Computed values

We ran r²SCAN on Fe2IrPt (space group P4/mmm) and found that its iron 3d occupation number per atom is 6.5, its centroid of the occupied Fe 3d PDOS (EF = 0) is -3.76 eV, its iridium 5d occupation number per atom is 8.1, its centroid of the occupied Ir 5d PDOS (EF = 0) is -3.51 eV, its platinum 5d occupation number per atom is 9.0 and its centroid of the occupied Pt 5d PDOS (EF = 0) is -3.95 eV.
We ran r²SCAN on tetragonal CsNa2TcO4 (space group No. 121) and found that its magnetic moment per atom is 0.00 μB/atom.
When orthorhombic Zr2Al3 (space group No. 43) is calculated with r²SCAN, the interband ε2 at 0.5 eV is 44, the interband ε2 at 0.75 eV is 25, the interband ε2 at 1 eV is 27, the interband ε2 at 1.25 eV is 26, the interband ε2 at 1.5 eV is 25 and the interband ε2 at 2 eV is 20.
We ran r²SCAN on NbW7 (space group P4/mmm) (remark: metallic, and in good metals electrons carry most of the heat) and found that its carrier thermal conductivity at 300 K according to the Wiedemann–Franz law is 130 W/m-K, its K/μ is 2.07, its longitudinal sound velocity vL is 5.27 km s⁻¹, its transverse elastic wave velocity vt is 2.86 km s⁻¹, its average sound velocity is 3.19 km s⁻¹, its θD is 376 K and its minimum lattice thermal conductivity κ_min is 0.96 W/m-K.
We ran r2SCAN + SOC on monoclinic C10H8N2S2 (space group No. 14) and found that its valence-band spin splitting Δv is 0.00 meV, its linear-in-k valence-band spin-splitting parameter is 0.00 eV Å, its conduction-band spin splitting Δc is 0.00 meV and its linear spin-splitting coefficient of the conduction band is 0.00 eV Å.
When triclinic C14H8S4 (space group No. 2) is calculated with r2SCAN+rVV10, the calculated direct band gap is 2.02 eV.
When orthorhombic InCr2V2Te8 (space group No. 44) is calculated with r2SCAN+rVV10, the average Bader volume per In atom is 23.6 Å3, the average Bader volume per Cr atom is 12.4 Å3, the average Bader volume per V atom is 12.1 Å3 and the average Bader volume per Te atom is 36.0 Å3.
When NaAg2SbBr8 (space group P2/m) is calculated with r2SCAN+rVV10, the dNN(Ag–Br) is 2.67 Å, the dNN(Sb–Br) is 2.67 Å and the dNN(Na–Br) is 2.84 Å.